Q: What does LDA give for Ga4P3As (Amm2)?
A: The cell volume per atom is 20.6 Å³ per atom.

Task: estimate the Stillinger-Weber (force field) result for HgZnSe2 (R3m).
Answer: cell volume per atom 25.3 Å³ per atom